r²SCAN gives S solute atom at the [001] symmetric tilt Σ5 (310) grain boundary in face-centred cubic Cu (Cu substitutional site, 1.6 Å off the boundary plane, 1 solute/0.81 nm²) (remark: this method missed its lab check) a segregation energy relative to a substitutional site in bulk Cu (negative = favorable segregation) of -0.43 eV.